Computed values

formula & symmetry & method & result \\
\hline
monoclinic GaCo & C2/m, monoclinic & r2SCAN meta-GGA & elastic tensor component C44 115 GPa; elastic tensor component C55 60.4 GPa; elastic tensor component C66 95.6 GPa; elastic tensor component C15 31.0 GPa; elastic tensor component C25 15.6 GPa; elastic tensor component C35 -21.8 GPa \\
tetragonal Bi2NiZr4 & I4/mcm, tetragonal & r2SCAN meta-GGA & Ni–Ni nearest-neighbor distance 2.57 Å; shortest Zr–Ni distance 2.74 Å; shortest Zr–Bi distance 3.08 Å \\
Ca5TeSe4 & I4/m & r2SCAN+rVV10 & elastic tensor component C16 10.1 GPa \\
monoclinic PaScPb2O6 & C2/m, monoclinic & HSE06 hybrid DFT & calculated energy gap 2.93 eV \\
tetragonal CdSrPF & P4/nmm, tetragonal & r2SCAN meta-GGA & shortest Sr–F distance 2.50 Å; shortest Cd–P distance 2.69 Å \\
ScMnNiP2 & I-4m2 & r2SCAN meta-GGA & Sc 3d PDOS per atom integrated over occupied states 2.0; occupied Sc 3d band centre relative to EF -2.75 eV; Mn 3d PDOS per atom integrated over occupied states 6.0; occupied Mn 3d band centre relative to EF -2.56 eV; Ni 3d PDOS per atom integrated over occupied states 8.9; occupied Ni 3d band centre relative to EF -2.59 eV \\
LaMgGe2 & I41/amd & r2SCAN meta-GGA & reflectance dip wavelength 420 nm; reflectivity at the bottom of the spectral dip 49 % \\
orthorhombic La2CN3I & Cmmm, orthorhombic & r2SCAN meta-GGA & heat of formation -1.39 eV atom⁻¹ \\